Simulation summary

hexagonal ScCoNiH₆ (P6̄m2)
functional: r2SCAN meta-GGA
energy of formation: -0.24 eV per atom

orthorhombic NaYMn₂O₆ (Pmc2₁)
functional: r2SCAN meta-GGA
density: 5.22 g/cm³
cohesive energy: 5.38 eV/atom

tetragonal Au₂ReCl₆ (I4/m)
functional: r2SCAN+rVV10
energy of formation: -0.54 eV per atom

trigonal Na₂PuF₆ (P321)
functional: r2SCAN meta-GGA
volume: 12.4 Å³ per atom

Gd3Au2In (P-3m1)
functional: r2SCAN meta-GGA
shear modulus: 20 GPa
Young's modulus: 54 GPa

LuAg2In (Fm-3m)
functional: r2SCAN meta-GGA
shear modulus: 26 GPa
Young's modulus: 72 GPa

triclinic Se₆Br₃Cl (P1), gap: HSE06, wavelength: 589, thickness: 500
functional: r2SCAN+D4
computed Kane energy of the transition across the least direct gap: 0.04 eV

CuMgGeO4 (Imma)
functional: r2SCAN meta-GGA
largest atomic moment: 0.68 μB
magnetisation: 0.00 T
lead of parallel spins over the best other order: -6 meV per magnetic atom